Calculated properties

| formula | space group | method | E_mix (ref. YTa2Ge2 and YNb2Ge2, both I4/mmm) [meV atom⁻¹] |
|---|---|---|---|
| NbTaYGe2 | No. 22 | PET-OMAD-S (machine-learned potential) | -1.003 |